Computed values

r2SCAN+rVV10 gives Si(100)-p(2×2) + 0.8 HF/nm², adsorbed on the bare buckled-dimer surface (1.18 nm^2 surface supercell) an avg. Bader partial charge, added F on 1 Si of -0.88 e and a mean F-Si bond distance for added F coordinated to 1 Si of 1.610 Å. r2SCAN+rVV10 gives fluorinated m-HfO2(001) (7.6 bridging F nm⁻²) after exchange of 3.8 O nm⁻² for 2 F apiece (1.05 nm^2 surface supercell) (remark: the starting surface has a lower form) an avg. Bader partial charge, added F on 2 Hf of -0.74 e and a mean F-Hf bond distance for added F coordinated to 2 Hf of 2.067 Å.